Simulation summary

- CaIr₂SiGe (I4mm, #107): HSE06 enthalpy of formation -0.9 eV/atom
- cobalt metaphosphate (CoP₂O₆) (P3̄1m, #162): HSE06 (remark: not the ground state) enthalpy of formation -2.0 eV/atom
- HfGe (P6₃/mmc, #194), starting from the NiAs-type structure: r2SCAN enthalpy of formation -0.6 eV/atom
- BiSbSeTe₂ (R3̄m, #166): r2SCAN+rVV10 enthalpy of formation -0.3 eV/atom
- ordered Hf₀.₂₅Zr₀.₅Ti₀.₂₅O₂ (Cmm2, #35): HSE06 enthalpy of formation -3.5 eV/atom
- MgZrRuCu (P4mm, #99): r2SCAN enthalpy of formation -0.2 eV/atom
- La₂GaSe (R3̄m, #166): SOGGA enthalpy of formation -1.2 eV/atom
- ordered Fe₃Sn₀.₅Ge₀.₅ (P4/mmm, #123): PET-OMat-S (machine-learned potential) enthalpy of formation 0.0 eV/atom
- Fr2AgAsCl6 (Fm-3m): PBEsol enthalpy of formation -1.2 eV/atom
- La3YIn4S12 (Pm): MS0 enthalpy of formation -1.5 eV/atom
- YPd5Ge (P4/mmm): r2SCAN enthalpy of formation -0.8 eV/atom
- CaGaGeH (P3m1, #156): r2SCAN enthalpy of formation -0.5 eV/atom
- GaAlNSb (R3m): PET-OMAD-S (machine-learned potential) enthalpy of formation -0.3 eV/atom
- Cu2CdSiS4 (Pc): r2SCAN enthalpy of formation -0.6 eV/atom
- BaGa3In (I4mm): LDA enthalpy of formation -0.5 eV/atom
- ordered Zn₀.₅Hg₀.₅InF₅ (P1̄, #2): r2SCAN+rVV10 (remark: doubtful: it includes the strain energy of another functional's geometry) enthalpy of formation -2.5 eV/atom
- ordered Mo₀.₇₅W₀.₂₅Se₃ (R3̄, #148): GAM enthalpy of formation 0.2 eV/atom
- ordered HfS₁.₅Te₀.₅ (P3m1, #156): TPSS (remark: doubtful: it includes the strain energy of another functional's geometry) enthalpy of formation -1.4 eV/atom
- LiScSSe (P3m1): RPA@r2SCAN (remark: doubtful: it includes the strain energy of another functional's geometry) enthalpy of formation -1.9 eV/atom
- Pb5Si3 (Cm): r2SCAN+SOC enthalpy of formation 0.4 eV/atom
- TiTaNb₂ (Pmmm, #47): MS-PBEl enthalpy of formation 0.0 eV/atom
- BiSbTe₃ (P2₁/m, #11): PBEsol enthalpy of formation -0.1 eV/atom
- Ca2CdTeO6 (R3): r2SCAN+D3(BJ)-ATM enthalpy of formation -2.2 eV/atom
- Ti₄GaSi (I422, #97): BEEF-vdW enthalpy of formation -0.5 eV/atom